Compound, Space group, System, Theory, Remark, Result
HfF4 (100) with one HfF4 unit added, -, "reaction Hf(HCOO)2* + F* + HCOOH(g) → Hf(HCOO)3* + HF(g) at the added Hf atom (originally bonded to 6 F), 1.52 nm² slab cell", r2SCAN+rVV10, not checked against measurements, reaction energy of ligand uptake -0.14 eV
clean (001) face of HfO2 in the monoclinic phase, -, "C atom (bonded to 3 H and C, and to Hf of the surface; one of 2 alike) of intact adsorbed ZnEt2, coverage 0.95 × 10¹⁴ cm⁻²", r2SCAN+rVV10, "the surface is metastable, as it has a lower form", minimum C–H bond length 1.09 angstrom; longest C–H bond length 1.12 angstrom; d_C-C 1.53 angstrom; bond length between adsorbate C and surface Hf 2.90 angstrom; vertical position with respect to the top non-H surface atom prior to adsorption 2.0 angstrom
alpha-quartz GeO2, P3121, "F on O's site next to a vacancy of O, charge 0, spin 1/2, about C1 symmetry, nucleus: Ge with 2 O at 1.78 to 1.79 Å, 2.77 Å from the atom with the most spin", r2SCAN on HSE06 geometries, this charge is never the stable one, ⁷³Ge quadrupolar coupling constant -83.8 MHz; local spin population from Voronoi analysis 0.268 electrons
CH3CHOH on the hfac-covered Rh(111) surface (1.3 hfac nm⁻²), -, "1.57 nm² cell, hfac: hexafluoroacetylacetonate", rev-vdW-DF2, -, "shortest interfacial C–Rh bond, adsorbate C to surface Rh 2.10 angstrom; shortest interfacial O–Rh bond, adsorbate O to surface Rh 2.17 angstrom; internal C-H bond length of the adsorbate 1.10 angstrom; d(C–C) in the adsorbate 1.51 angstrom; internal C-O bond length of the adsorbate 1.47 angstrom; internal O-H bond length of the adsorbate 0.98 angstrom"
Nb4N3, I4/mmm, "B migration by the interstitial mechanism, on the way B takes a site of N and pushes that atom out", r2SCAN+rVV10 on rescaled r2SCAN geometries, not checked against measurements; a lower path may have been missed, diffusion barrier in the (001) plane without zero-point correction 4.48 eV; migration energy E_m within the (001) plane including r2SCAN ZPE 4.45 eV
AlH(CH3)2* → AlH(CH3)* + CH3* on the Al/Ir-terminated IrAl(110) surface with 3.9 preadsorbed Al atoms/nm², -, slab cell with a surface area of 1.02 nm², RPBE//rev-vdW-DF2, the clean surface was searched harder than the layer; the saddle is mainly another motion than the bond's breaking, "coverage-induced shift of the transition-state energy from its clean-surface value, both relative to the gas phase 0.96 eV"
a-InGaZnO (In:Ga:Zn = 1:1:4), -, "O atom (bonded to 4 Zn; 3.61 Å from the defect) at interstitial H (charge -1; as a hydroxyl; nearest metals Zn at 2.3 Å, Zn at 2.5 Å, Zn at 2.5 Å, Zn at 2.6 Å and Ga at 2.9 Å)", r2SCAN, "not checked against measurements; a learned potential made the glass; it may ionize in a larger cell; metals trap two of the electrons, and in HSE06 such forms are almost never as stable as charge +1; includes a lasting rearrangement of the glass; without the cell's charged background, about 0.2 eV higher per unit of positive charge; with the core hole its sign may differ", "O 1s binding energy shift without final-state effects, relative to the O average in the defect-free film -0.39 eV; initial-state contribution to the O 1s binding energy shift, referenced to the same atom with no defect present -0.05 eV"
hexagonal La2O3, -, "germanium-germanium pair (Ge_La–Ge_La), charge -1, spin 1/2, about C1 symmetry, nucleus: Ge with 3 O at 1.78 to 1.82 Å, part of the defect and with the most spin", HSE06, this charge is never the stable one; the isotropic part lacks core polarization, smallest-magnitude principal value of the ⁷³Ge hyperfine tensor -490 MHz; intermediate-magnitude principal value of the ⁷³Ge hyperfine tensor -490 MHz; ⁷³Ge A-tensor eigenvalue of largest magnitude -549 MHz
non-crystalline In-Ga oxide of metal composition In:Ga = 2:1, -, "In atom (bonded to 5 O; to 6 O without the defect; 2.68 Å from the defect) at an O vacancy (charge +2; the missing O was bonded to 4 In; nearest metals In at 2.1 Å, In at 2.2 Å, In at 2.4 Å, In at 2.7 Å and In at 3.2 Å)", r2SCAN, "not checked against measurements; a learned potential made the glass; without the cell's charged background, about 0.2 eV higher per unit of positive charge; with the core hole its sign may differ", "In 1s binding energy shift without final-state effects, relative to the In average in the defect-free film -0.30 eV; initial-state contribution to the In 1s binding energy shift, referenced to the same atom with no defect present -0.18 eV"
"SiO2(0001) α-quartz surface bearing 9.7 F atoms per square nanometre, after each of 2.1 O atoms per square nanometre was swapped for 2 F atoms", -, "reaction O(surface) + F2(g) → 2 F(surface) + 1/2 O2(g), 1.44 nm² slab cell", r2SCAN+rVV10, not checked against measurements, average reaction energy from zero to this coverage -3.96 eV
"CH3CH2OH* → CH2CH2OH* + H*, Ru(0001), 3.1 Me-amd nm⁻² precoverage", -, "1.59 nm² cell, Me-amd: N,N'-dimethylacetamidinate", RPBE//rev-vdW-DF2, -, reverse activation barrier from the separately adsorbed products 0.53 eV; apparent activation energy relative to the gas-phase reactant 2.60 eV
"Si(111):OH (1 ML, atop every top Si)", -, "one impact of a neutral 25 eV Ar atom, normal impact, aimed 0.1 Å from the top Si atom, perpendicular distances of the path 0.70 Å to H 2.1 Å above the top and 0.18 Å to O 1.7 Å above the top, slab temperature 0 K, depth zero at the host's highest atom, positive into the slab, negative above", r2SCAN molecular dynamics, "one trajectory, not a mean", instantaneous slab kinetic energy (t = 82.7 fs) 10.55 eV; instantaneous slab kinetic energy (t = 123.3 fs) 4.26 eV; instantaneous slab kinetic energy (t = 164 fs) 4.98 eV; instantaneous slab kinetic energy (t = 205.1 fs) 4.58 eV; instantaneous slab kinetic energy (t = 245.4 fs) 4.55 eV; instantaneous slab kinetic energy (t = 286.1 fs) 5.19 eV
reaction Ti(N(CH3)2)2Cl2* → Ti(N(CH3)2)2Cl* + Cl* on Al-terminated Al3Ti(110) precovered with 17.1 Al per nm², -, slab cell with a surface area of 1.4 nm², RPBE//rev-vdW-DF2, -, "apparent activation energy relative to the gas-phase reactant 0.84 eV; coverage-induced shift of the transition-state energy from its clean-surface value, both relative to the gas phase 0.61 eV"
rhombohedral LaAlO3, R-3c, "Si on Al's site, charge +1, S6 symmetry", r2SCAN, -, mean Si–O distance (defect Si to 6 O neighbours) 1.813 angstrom; total spin moment m_spin 0 Bohr magnetons
hexagonal Ti2AlN (titanium aluminum nitride), #194, chromium-on-titanium substitution, r2SCAN, -, Bader charge on Cr 0.62 e; local magnetic moment on Cr 2.35 Bohr magnetons; trace of the relaxation volume tensor -3.0 Å^3; shortest chromium-nitrogen distance 2.07 angstrom
interstitial hydrogen near the interface between amorphous Al2O3 and the underlying amorphous SiO2, -, "1.5 Å from interface 1 in a-Al2O3, bonded to 1 O for q = +1 and to 2 Al for q = -1", TASK, "one site in one model; a metastable level in HSE06; the H stays a proton, with its electrons on the stack's own atoms; its depth differs with its charge; the same calculation in HSE06 missed its lab check", "E_t − E_v (+1/0), a-Al2O3 5.03 eV; E_t − E_v (0/-1), a-Al2O3 1.22 eV"